{"compound": "interstitial H near the interface of SiO2 on 4H-SiC(1-100)", "system": "2.9 Å into the 4H-SiC from interface 1, bonded to 1 C + 1 Si at charge +1, bonded to 3 Si at charge -1", "method": "HSE06 hybrid DFT", "remark": "one site in one model; a metastable level; this method missed its lab check; includes rebonding", "ε_vert(+1 → 0) − E_VBM of 4H-SiC [eV]": 3.15, "reorganization energy in the final charge state, q = +1 → 0 [eV]": 0.67, "ε_vert(0 → +1) − E_VBM of 4H-SiC [eV]": 1.47, "reorganization energy in the final charge state, q = 0 → +1 [eV]": 1.00, "total mass-weighted displacement, +1/0 [amu^½ Å]": 2.2}